First-principles data

InGaZnO$_{4}$ with an amorphous structure, Ga atom (bonded to 4 O; 3.87 Å from the defect) at an O vacancy (charge +2; the missing O was bonded to 2 Ga and 1 Zn; nearest metals Ga at 2.3 Å, Zn at 2.4 Å, Ga at 2.4 Å, Ga at 3.1 Å and In at 3.5 Å) by r2SCAN meta-GGA (remark: not checked against measurements; a learned potential made the glass; without the cell's charged background, about 0.2 eV higher per unit of positive charge; with the core hole its sign may differ) → Ga 1s binding energy shift in the initial-state approximation, relative to the Ga mean in the pristine film -0.03 eV, defect-induced initial-state shift in the Ga 1s binding energy of the same atom 0.07 eV